First-principles data

- bare C54-TiSi2(001), surface Ti atom (bonded to H and 8 Si, and to C of the adsorbate; level with the adsorbate-free surface's top heavy atom) beside intact adsorbed AlEt3, coverage 0.64 per nm²: RPBE ΔSCF on r2SCAN+rVV10 geometries (remark: its lab check passed, but had no case like this; the thin slab distorts; the surface is metastable, as it has a lower form) Ti 2p3/2 chemical shift referenced to the substrate's own Ti 2p3/2 line 0.50 eV
- bare TiN (100) substrate, surface Ti atom (bonded to 5 N, and to C of the adsorbate; 0.1 Å above the adsorbate-free surface's top heavy atom) beside intact adsorbed butanal, θ = 0.86 nm⁻²: r2SCAN ΔSCF on r2SCAN+rVV10 geometries (remark: its lab check passed, but had no case like this) Ti 2p3/2 chemical shift referenced to the substrate's own Ti 2p3/2 line 0.27 eV, initial-state contribution to the Ti 2p3/2 core-level shift relative to the substrate peak 0.23 eV, screening component of the substrate-referenced titanium 2p3/2 binding-energy shift 0.04 eV